Simulation summary

Q: What does HSE06 ΔSCF on HSE06+D3(BJ) geometries give for a Hf atom (bonded to 5 O at 2.03 to 2.27 Å and 1 S at 2.48 Å; 2.0 Å from the defect's centre; 2.2 Å into the amorphous HfO2 from the interface) at an O vacancy (charge 0; 1.1 Å into the amorphous HfO2 from the interface) in a stack of amorphous HfO2 film on a monolayer of MoS2 (remark: atoms' shifts narrowly missed their lab check; one small model of the interface; includes a wider rearrangement of the stack; atoms move off their sites; the frozen core made Hf's shifts 21% too large in test molecules)?
A: The Hf 4f core-electron binding energy shift (ΔCEBE), zeroed at the interior average of the amorphous HfO2 film without the defect is -0.13 eV.

Q: What does HSE06 ΔSCF give for a Hf atom (bonded to 5 O at 1.97 to 2.11 Å; 6.0 Å from the defect's centre; 0.8 Å into the amorphous HfO2 from the interface) at interstitial H (charge +1; 1.9 Å into the amorphous Al2O3 from the interface) in a stack of amorphous HfO2/amorphous Al2O3 heterostructure (remark: atoms' shifts narrowly missed their lab check; one small model of the interface; the frozen core made Hf's shifts 21% too large in test molecules)?
A: The Hf 4f core-electron binding energy shift (ΔCEBE), zeroed at the interior average of the amorphous HfO2 film without the defect is 0.20 eV.